[r²SCAN+rVV10//rev-vdW-DF2] elementary step Al(CH3)3I* + * → Al(CH3)3* + I* on Mo(111) (remark: this method puts whole depositions too far uphill): reaction energy E_rxn, non-interacting separate adsorbates = -2.41 eV
[RPBE//rev-vdW-DF2] elementary step cyclo[CCCH2CH2CCHCH2CH]* + O* -> cyclo[CCCH2CH2CCCH2CH]* + OH* on the Ru(0001) surface (remark: not checked against measurements): reaction energy E_rxn, non-interacting separate adsorbates = 0.35 eV
[optB88-vdW//rev-vdW-DF2] the reaction cyclo[CH(O)CHCHCHCHCH]* → C6H6* + O* on Rh(111) (remark: not checked against measurements): reaction energy E_rxn, non-interacting separate adsorbates = -0.98 eV
[rev-vdW-DF2] *AlFI → *AlI + *F on the Al/Ir-terminated IrAl(110) facet (remark: this method puts whole depositions too far uphill): reaction energy E_rxn, non-interacting separate adsorbates = 0.90 eV
[r²SCAN+rVV10//rev-vdW-DF2] the reaction CCCH2O* → CCCHO* + H* on Cu(111) (remark: not checked against measurements): reaction energy E_rxn, non-interacting separate adsorbates = 0.25 eV
[r²SCAN+rVV10] Si4O5N2 glass, reaction Si-O + HF → Si-F + H-O of one molecule with one Si-O bond, lowest found in a search over such bonds (remark: this method missed its lab check on reaction energies; a learned potential made the glass; the attacked bond doesn't fully break): net reaction energy E_rxn (reference: molecule in vacuum and empty glass matrix, negative values favorable) = -1.60 eV
[r²SCAN+rVV10//rev-vdW-DF2] the reaction Ta(HBr)(NH)Br2* → Ta(NH)Br2* + HBr* on N-terminated ε-TaN(10-11) (remark: this method puts whole depositions too far uphill): reaction energy E_rxn, non-interacting separate adsorbates = -0.61 eV
[rev-vdW-DF2//r²SCAN+rVV10] otherwise hydrogen-terminated Si(001) 2x1 surface, reaction SiCl2(g) → SiCl2* (addition to dangling bonds; the Si atom bridges the two sites) at the two atoms of one dimer (bare Si and bare Si), 2.36 nm² cell (remark: not checked against measurements): E(product) − E(separated reactants) = -2.38 eV
[HSE06-D3(BJ)//r²SCAN+rVV10] SiO2(101) (α-cristobalite, NH2 coverage 4.9 nm⁻²), reaction NH2* + BuSH → SBu* + NH3 (BuSH = butanethiol), 1.63 nm² cell (remark: not checked against measurements; the gaseous product is hardly bound there; the slab has a lower form; the surface is metastable, as it has a lower form): E(adsorbed products) − E(separated reactants) = -0.03 eV
[rev-vdW-DF2] the reaction CH3C(O)NCH* → CH3C(O)N* + CH* on Ni(111) (remark: not checked against measurements): reaction energy E_rxn, non-interacting separate adsorbates = -0.42 eV
[r²SCAN+rVV10//rev-vdW-DF2] the reaction P2* → 2 P* on Ir(211) (remark: not checked against measurements; a pose with a barely broken bond is lower): reaction energy E_rxn, non-interacting separate adsorbates = -1.64 eV
[r²SCAN+rVV10] amorphous Si3N4 with 4.3 NH2 and 4.3 NH per nm², reaction N-H* + Ru(EtCp)2 → N-Ru(EtCp)* + EtCpH (Ru(EtCp)2 = bis(ethylcyclopentadienyl)ruthenium) at a full inhibitor layer of acetic acid (bound by AcOH + NH2* → C2H3O2* + NH3; 4.3 per nm²), less one molecule per cell,, 1.16 nm² cell (remark: not checked against measurements; its edge-sharing tetrahedra may be unusually reactive; one patch of a glass that a learned potential made; the slab has a lower form): E(adsorbed products) − E(separated reactants) = 1.27 eV
[rev-vdW-DF2] the reaction CH3N(CH3)CCH* → N(CH3)2* + CHC* on Al/Ni-terminated NiAl(110) (remark: not checked against measurements): reaction energy E_rxn, non-interacting separate adsorbates = 0.28 eV
[ωB97M-V//r²SCAN+rVV10] clean GaAs(110), reaction In(CH3)3(g) → In(CH3)2* + CH3* (dissociative adsorption; In(CH3)2 goes to the As atom and CH3 to the Ga atom) at two top atoms that surface each other across a trough (bare Ga and bare As), 1.35 nm² cell (remark: not checked against measurements): E(product) − E(separated reactants) = -1.45 eV
[r²SCAN+rVV10//rev-vdW-DF2] Si3H8* → SiH3SiH2SiH2* + H* on the Si-terminated (10-11) surface of hexagonal MoSi2 (remark: not checked against measurements; a bond is so stretched that an adsorbate may be little more than its pieces): reaction energy E_rxn, non-interacting separate adsorbates = -1.50 eV
[rev-vdW-DF2] surface reaction CNC_ads → CN_ads + C_ads over Co(0001) (remark: not checked against measurements): reaction energy E_rxn, non-interacting separate adsorbates = -0.65 eV
[RPBE//r²SCAN+rVV10] bare Nb(110), etch step XeF2(g) → F (on 3 Nb) + XeF (on 3 Nb) (XeF2 breaking its Xe-F bond), 1.23 nm² cell (remark: not checked against measurements): energy of the product relative to the separated reactants = -3.54 eV
[rev-vdW-DF2//r²SCAN+rVV10] amorphous HfO2 with 6.7 OH per nm², reaction O-H* + HfCp2Cl2 → O-Hf(C5H5)Cl2* + CpH (HfCp2Cl2 = dichlorobis(cyclopentadienyl)hafnium) at a full inhibitor layer of bis(dimethylamino)dimethylsilane (bound by SiMe2(NMe2)2 + H* → SiC4H12N* + C2H7N; 1.7 per nm²), less one molecule per cell,, 1.19 nm² cell (remark: not checked against measurements; one patch of a glass that a learned potential made): E(adsorbed products) − E(separated reactants) = -1.08 eV, ΔE_rxn (separated reactants → separated products) = -0.52 eV
[r²SCAN+rVV10] clean TiN(100) surface, reaction MoOF4 → MoOF3* + F*, 1.16 nm² cell (remark: not checked against measurements): E(adsorbed products) − E(separated reactants) = -5.47 eV
[optB88-vdW//rev-vdW-DF2] AlH3Cl* + WO2Cl* → WHO2Cl* + AlH2Cl* on W(110) (remark: this method puts whole depositions too far uphill): reaction energy E_rxn, non-interacting separate adsorbates = 0.27 eV
[r²SCAN+rVV10//rev-vdW-DF2] reaction SiH3OCH(CH2N(CH3)2)(CH3)* → dmap* + SiH3* on Ni/Si-terminated NiSi(010) (axes b < a < c), dmap: 1-dimethylamino-2-propoxide (remark: not checked against measurements; a pose with a barely broken bond is lower): reaction energy E_rxn, non-interacting separate adsorbates = -0.86 eV